Simulation summary

Within r²SCAN+rVV10, a (001)-oriented orthorhombic SrAu$_2$SiSe$_4$ surface (space group I222) is found to have an ionization potential of 5.76 eV.
hexagonal YAgO$_2$ (space group P6$_3$/mmc) was studied in HSEsol, where its formation energy equals -2.41 eV per atom.
Within r2SCAN, ZnBeTe2 (space group I-42d) is found to have a density of 5.38 g/cm³, an energy above competing phases of 7 meV/atom and a cohesive energy of 2.96 eV/atom.
Within r2SCAN, Zn5Se4S (space group I-4) (temperature: 300, grain: 20) is found to have a lattice thermal conductivity in its best direction at 300 K by the Boltzmann equation in r2SCAN of 16.94 W/(m K), a mean lattice thermal conductivity with one isotope of each element at 300 K by the Boltzmann equation in r2SCAN of 17.17 W/(m K), a share of the heat-carrying phonons' scattering that is by four-phonon collisions at 300 K by the Boltzmann equation in r2SCAN of 12.7 %, a free path beyond which half of the heat is carried at 300 K by the Boltzmann equation in r2SCAN of 276.8 nm, a lattice thermal conductivity along a at 300 K by the Boltzmann equation in r2SCAN of 16.94 W/(m K) and a lattice thermal conductivity along b at 300 K by the Boltzmann equation in r2SCAN of 16.94 W/(m K).
monoclinic Sn$_2$SeS (space group P2$_1$/m) (temperature: 600, bands: hse06, carriers: holes, doping: 19) was studied in perturbation theory (r²SCAN), where its electronic permittivity, as AMSET was given it equals 13.8.
Zr5TaC6 (space group C2/m) was studied in r2SCAN, where its phonon-limited resistivity at 300 K along the best direction in r2SCAN equals 17.01 μΩ cm.
Within r2SCAN, Pr12Ni6Zn (space group Im-3) is found to have a spread of the superconducting gap over the Fermi surface in r2SCAN, with any correction for spin-orbit coupling of 28 %, a London penetration depth without defects in r2SCAN, with any correction for spin-orbit coupling of 114 nm, a coherence length without defects in r2SCAN, with any correction for spin-orbit coupling of 123 nm, a product of λ and the phonons' mean square energy in r2SCAN, with any correction for spin-orbit coupling of 59 meV² and a logarithmic mean energy of the phonons that couple of 7.5 meV.
Within r²SCAN+U, a (10-14)-oriented ilmenite-type magnesium titanium trioxide surface is found to have a surface energy of 1.17 J/m².